Cs2RbInI4 [P2/m], S atom occupying an I lattice site (S_{I}) (next to 3 Cs, 1 In and 2 Rb), substituted fraction x = 1/16 | HSE06 | unit-cell edge length a 9.302 Å | b-axis lattice constant 5.314 Å | c-axis lattice parameter 9.106 Å | average distance from the dopant site to its 6 nearest neighbors 3.424 Å | per-atom volume change ΔV/V0 -0.781 %
NbPd2 [Fmmm] | r2SCAN | unit-cell edge length a 4.761 Å | b-axis lattice constant 4.762 Å | c-axis lattice parameter 8.418 Å | D_calc 10.64 g/cm³ | avg. NN distance rNN 2.749 Å | avg. distance from Nb to its 10 NNs 2.766 Å
ZnN6 [C2], Cl atom occupying a Zn lattice site (Cl_{Zn}), Cl doping level: 25% | PBEsol (remark: doubtful: the cell isn't fully relaxed) | total spin magnetic moment of the cell 1 μ_B | maximum local spin moment 0.103 μ_B
CuAl2Se4 [I-42m], (101) surface, 9.5 Å film | optB86b-vdW | work function φ 5.88 eV
AlTe [C2/m], sheet, 2 ML | r2SCAN+D3(BJ) | theoretical direct band gap 2.151 eV
Ti5V3Al2N6 [P3m1], Hf atom occupying a Ti lattice site (Hf_{Ti}) (site 3 of 5), Hf doping level: 20% | r2SCAN | density of states within about 0.4 eV of the Fermi energy 0.504 states/eV per atom
ScZr2Zn3 [P4/mmm] | HSE06 (remark: doubtful: it includes the strain energy of another functional's geometry) | E_f -0.32 eV per atom
TiMo2 [P-3m1], (0001) slab, 8.3 Å thick film | LDA | density of states within about 0.2 eV of the Fermi energy 1.056 states/eV per atom
In3GaP3As [Amm2], Zn substituting for Ga, 1 in 4 | LDA (remark: doubtful: it includes the strain energy of another functional's geometry) | substitutional energy 0.79 eV
Ag3Zn3In [P6_3/m], neutral missing Ag atom (V_{Ag}), 28-site supercell | r2SCAN+D3(BJ)+SOC | density of states within about 0.4 eV of the Fermi energy 0.257 states/eV per atom
Au2ZnAl2 [Pmmn], (010) surface, 10.8 Å film | r2SCAN+rVV10+SOC | work function φ 4.71 eV
HfScGe2Sb2 [Imma] | TM | theoretical band gap 0.00 eV
Ta4WMo [P4/mmm], (110) surface, 9.1 Å film | r2SCAN | density of states within about 0.2 eV of the Fermi energy 0.834 states/eV per atom
IrCo2Cu2Al5 [C2/m] | PBEsol (remark: without LO-TO splitting) | ω_max(Γ) 392 1/cm
Sc7Ge2Te2 [Imm2], neutral Ge interstitial, 33-atom cell | vdW-DF3-opt2 | density of states within about 0.4 eV of the Fermi energy 0.965 states/eV per atom
HgZnSeTe [P3m1] | PBEsol | E_f -0.29 eV per atom
LiNbO2 [P63/mmc], Sb substituting for Nb, 1 in 8 | AM05 (remark: doubtful: it includes the strain energy of another functional's geometry) | substitutional energy 6.41 eV
chalcostibite CuSbS2 [Pnma], Cr substituting for Cu, 1 in 8 | PBEsol | substitutional energy 0.84 eV
Ta3NbPt4Si4 [Pm] | PET-OMat-S (machine-learned potential) | Hill-averaged shear modulus GH 85.24 GPa | VRH Young's modulus 226.2 GPa | highest Γ-point phonon frequency of the simulation cell 422.7 1/cm | mixing enthalpy with respect to Pnma NbPtSi and Pnma TaPtSi -1.837 meV per atom | νH 0.327 | longitudinal sound velocity vl (polycrystalline) 4.899 km/s
Rb2MgHF3 [Immm], (100) surface, 4.0 Å film | HSE06 | electron affinity χ 0.54 eV
TiIn7As5Sb3 [Cm], small pair separation | HSE06 (remark: doubtful: it includes the strain energy of another functional's geometry) | pair interaction energy E_int (negative values indicate attraction) 0.033 eV
In4GaN5 [Imm2], (100) surface, 6.9 Å film | HSE06 | electron affinity χ 4.32 eV
Rb2AuCuTe2, (100) film, thickness: approx. 8 Å, indexing: ordered cell, substitution: Cs for outermost Rb | PBEsol | IP 3.16 eV
Rb3SF [Pm-3m] | PBEsol | volume per atom 29.2 A^3/atom